First-principles data

| Formula | Space group | Case | Theory | Result |
|---|---|---|---|---|
| Mg8Zn2Sn | C2/m | - | r2SCAN | principal EFG component V_zz at the Zn site 1.83 ×10²¹ V/m²; EFG asymmetry parameter η at the Zn site 0.52; abs(C_Q) for Zn 5.41 MHz; frequency of the uppermost Zn NQR line 1.55 MHz; principal EFG component V_zz at the Sn site 4.05 ×10²¹ V/m²; EFG asymmetry parameter η at the Sn site 0.04 |
| Ti2Zr3Sb3 | P63/mcm | - | r2SCAN | smallest titanium–titanium separation d_min 2.79 Å; minimum Zr–Sb interatomic distance 2.87 Å |
| CaIrF6 | C2/m | - | r2SCAN+rVV10 | mean Bader atomic volume of calcium 12.1 Å3; mean Bader atomic volume of iridium 12.2 Å3; mean Bader atomic volume of fluorine 13.6 Å3 |
| Pr4NaN2I7 | Pna21 | - | r2SCAN+rVV10 | principal EFG component V_zz at the Na site -0.49 ×10²¹ V/m²; EFG asymmetry parameter η at the Na site 0.41; abs(C_Q) for Na 1.24 MHz; frequency of the uppermost Na NQR line 0.637 MHz |
| ZnAg4Y5 | P4/mmm | - | r2SCAN | partial DOS of Y 4d states at E_F per eV and Y atom 0.84; partial DOS of Ag 4d states at E_F per eV and Ag atom 0.054; partial DOS of Zn 3d states at E_F per eV and Zn atom 0.016 |
| AgSbAsO6 | C2/c | 121Sb Mössbauer spectrum | r2SCAN | isomeric shift of Sb referred to InSb 7.71 mm/s; Sb Mössbauer quadrupole coupling constant e²qQ -4.05 mm/s; principal EFG component V_zz at the Sb site 9.25 ×10²¹ V/m²; EFG asymmetry parameter η at the Sb site 0.90 |
| IrTaS4 | Pmn21 | - | r2SCAN+rVV10 | m*_e (∥ layers) 0.76 mₑ; m*_DOS (electrons) 3.0 mₑ; CB effective density of states at 300 K 1.3e+20 cm^-3; energy separation to the next conduction band 0.00 eV; hole effective mass m_h* 1.7 mₑ; hole eff. mass (in-plane) 1.3 mₑ |
| C4H5IN4O2 | P-1 | - | r2SCAN+rVV10 | B/G ratio 2.06; longitudinal sound velocity 3.18 km s⁻¹; transverse sound velocity 1.72 km s⁻¹; average sound velocity 1.92 km s⁻¹; Debye temperature (Θ_D) 254 K; minimum phonon thermal conductivity 0.73 W/(m·K) |